Formula, Symmetry, System, Method, Result
(101) tetragonal Ni₄Ir surface, "I4/m, No. 87", -, DFT-r2SCAN, surface energy 2.50 J/m^2
monoclinic CaC₅H₂O₄N₂·H₂O, "P2₁/c, No. 14", -, diffusion Monte Carlo on cohesion (with LDA's fixed nodes), diffusion Monte Carlo cohesive energy 5.21 eV/atom
monoclinic TiGeSi, "C2/c, No. 15", -, DFT-r2SCAN, K0 135 GPa
orthorhombic Th₄CSe₃, "Cmmm, No. 65", -, DFT-r2SCAN, K0 102 GPa
rhombohedral barium manganate(V) (Ba₃Mn₂O₈), "R-3m, No. 166", transition: Néel, HSE06 fit to orders, MFA antiferromagnetic ordering temperature T_N by total-energy mapping with the HSE06 hybrid functional 5 K; HSE06 Weiss constant from a fit to ordered spin states -10 K
cubic CaAuBi, "F-43m, No. 216", -, DFT-r2SCAN, formation enthalpy -0.81 eV/atom
tetragonal Rb₃TlF₆, "I4/mmm, No. 139", -, DFT-r2SCAN, net magnetization 0.00 μB per atom
orthorhombic Nd₂Os₂Ga, "Immm, No. 71", -, DFT-r2SCAN, D_calc 11.17 g/cm^3; formation energy with respect to competing phases 69 meV per atom; DOS at the Fermi level 0.82 per eV per atom
orthorhombic SrLa₃MgAlO₈, "Amm2, No. 38", -, DFT-HSE06, theoretical smallest direct gap 4.34 eV; theoretical SOC-corrected band gap 4.19 eV; D_calc 6.21 g/cm^3; formation energy with respect to competing phases 19 meV per atom
tetragonal Ba₂BeN₂, "I4/mmm, No. 139", -, DFT-r2SCAN, K0 64 GPa
perovskite TlCrO₃, -, -, r2SCAN+U, formation enthalpy -1.61 eV/atom
orthorhombic NaMgVO₄, "Cmcm, No. 63", -, derived from the RPA on formation and cohesion (on r2SCAN's orbitals), formation energy per oxygen atom in the random phase approximation -4.52 eV
rhombohedral CaPb₂Sb₂, "R-3m, No. 166", -, DFT-r2SCAN, K0 30 GPa
orthorhombic NbNiAl, "Imma, No. 74", -, DFT-r2SCAN, net magnetization 0.00 μB per atom
(11-22) 6H-BaFeO₃ surface, "P6₃/mmc, No. 194", -, DFT-r2SCAN, surface energy 1.00 J/m^2
hexagonal HfFe₃B₂, "P6/mmm, No. 191", -, "r2SCAN with spin-orbit coupling, self-consistent", MAE per unit volume K in r2SCAN with self-consistent spin-orbit coupling 1.16 MJ/m³; MCA energy per magnetic atom calculated self-consistently with r²SCAN 0.152 meV